Compound & System & Method & Remark & ⁶⁷Zn quadrupolar coupling constant C_Q [MHz] \\
\hline
In-Zn-O in the amorphous phase (In:Zn at. ratio 1:3) & Zn atom (bonded to 4 O; 2.45 Å from the defect) at interstitial H (charge +1; as a hydroxyl; nearest metals Zn at 2.4 Å, Zn at 2.5 Å, In at 2.6 Å, In at 2.7 Å and In at 2.7 Å) & LAK on r2SCAN geometries & such values missed their lab check; a learned potential made the glass & 19.8 \\
In-Zn-O in the amorphous phase (In:Zn at. ratio 1:5) & Zn atom (bonded to 5 O at 2.00 to 2.24 Å), melt-quench model no. 4, without defects & HSE06 on r2SCAN geometries & such values missed their lab check; a learned potential made the glass & 10.1 \\
Ga-Zn-O in the amorphous phase (Ga:Zn at. ratio 1:5) & Zn atom (bonded to 5 O; 3.36 Å from the defect) at an O vacancy (charge +2; the missing O was bonded to 4 Zn; nearest metals Zn at 1.9 Å, Zn at 2.0 Å, Zn at 2.3 Å, Zn at 2.4 Å and Ga at 2.9 Å) & LAK on r2SCAN geometries & such values missed their lab check; a learned potential made the glass & 17.7 \\
Ga-Zn-O in the amorphous phase (Ga:Zn at. ratio 1:1) & Zn atom (bonded to 4 O at 1.92 to 2.02 Å) (the higher in coupling of 2 such), melt-quench model no. 4, without defects & HSE06 on r2SCAN geometries & such values missed their lab check; a learned potential made the glass; the sign means little, as η is near 1 & 15.2 \\
a-In–Ga–Zn–O with cation ratio In:Ga:Zn = 1:3:6 & Zn atom (bonded to 4 O and 1 H; to 4 O without the defect; 1.72 Å from the defect) at interstitial H (charge -1; as H on metal; nearest metals Zn at 1.7 Å, Zn at 1.7 Å, Zn at 3.1 Å, Zn at 3.1 Å and Zn at 3.3 Å) & HSE06 on r2SCAN geometries & such values missed their lab check; a learned potential made the glass; usually not the lowest form at this charge & 12.9 \\
In-Zn-O in the amorphous phase (In:Zn at. ratio 1:2) & Zn atom (bonded to 4 O and 1 H; to 4 O without the defect; 1.87 Å from the defect) at an O vacancy holding one H (charge +1; as H on metal; the missing O was bonded to 3 In and 2 Zn; nearest metals Zn at 1.9 Å, In at 2.1 Å, In at 2.5 Å, In at 2.7 Å and Zn at 2.7 Å) & HSE06 on r2SCAN geometries & such values missed their lab check; a learned potential made the glass & -29.6 \\
Ga-Zn-O in the amorphous phase (Ga:Zn at. ratio 1:2) & Zn atom (bonded to 4 O; 2.40 Å from the defect) at interstitial H (charge -1; as a hydroxyl; nearest metals Zn at 2.4 Å, Zn at 2.5 Å, Ga at 2.6 Å, Zn at 2.7 Å and Ga at 3.2 Å) & HSE06 on r2SCAN geometries & such values missed their lab check; a learned potential made the glass; the structure isn't a minimum in HSE06; metals trap two of the electrons, and in HSE06 such forms are almost never as stable as charge +1; includes a lasting rearrangement of the glass & 23.5 \\
amorphous InGaZnO$_4$ & Zn atom (bonded to 4 O; 3.79 Å from the defect) at an O vacancy with one H 4.0 Å away (charge -1; as H on metal; the missing O was bonded to 1 In, 1 Ga and 1 Zn; the metals nearest to the vacant site are Ga at 1.4 Å, In at 1.7 Å, Zn at 2.2 Å, Zn at 3.3 Å and In at 3.5 Å) & HSE06 on r2SCAN geometries & such values missed their lab check; a learned potential made the glass; metals trap two of the electrons, and in HSE06 such forms are almost never as stable as charge +1 & 17.6 \\